{"compound": "NaBa3Ge4", "space_group": "Pmmn", "method": "r2SCAN", "heat of formation [eV/atom]": -0.56}
{"compound": "LiZn2BS4", "space_group": "I-42m", "method": "r2SCAN", "compression modulus [GPa]": 75}